First-principles data

When Na6PdI8 [I4/mmm] (no spin) is calculated with r2SCAN+rVV10, the E_form is -1.19 eV per atom.
We ran GGA-PBE on orthorhombic CsNaAuP [Cmcm, orthorhombic] and found that its E_form is -0.51 eV per atom.